Simulation summary

Q: What does LDA give for AgAlC2O6 (space group #148)?
A: The energy of formation is -1.90 eV/atom.

Q: What does PBE give for Si5Sn3 (space group #156)?
A: The energy of formation is 0.20 eV/atom.

Q: What does PBE give for B2 AuTi?
A: The energy of formation is -0.33 eV/atom.

Task: estimate the PBE result for CdZnSeTe (space group R3m).
Answer: energy of formation -0.38 eV/atom

Q: What does SevenNet-0 (machine-learned potential) give for CuF4P (space group #166)?
A: The energy of formation is -1.32 eV/atom.

Q: What does MACE-MPA-0 (machine-learned potential) give for Bi2Co4LiP (space group #123)?
A: The energy of formation is -0.02 eV/atom.

Task: estimate the PBEsol result for La2O6ScTi (space group #123).
Answer: energy of formation -3.34 eV/atom

Q: What does PBEsol give for BiAsO4 (bismuth(III) arsenate) (space group #65) (remark: doubtful: it includes the strain energy of another functional's geometry)?
A: The energy of formation is -0.98 eV/atom.
Experimentally, BiAsO4 (phase not stated) has a formation enthalpy of -795.21 kJ/mol (298.15 K).

Q: What does PET-OMAD-S (machine-learned potential) give for BiGeMgP (space group #160)?
A: The energy of formation is -0.03 eV/atom.

Q: What does PBEsol give for Mg2GeSiO6 (space group R3) (remark: doubtful: it includes the strain energy of another functional's geometry)?
A: The energy of formation is -2.46 eV/atom.

Task: estimate the PW91 result for AuCuSn2 (space group #148).
Answer: energy of formation -0.01 eV/atom

Q: What does WC give for La3TiO6 (space group P-62m)?
A: The energy of formation is -3.17 eV/atom.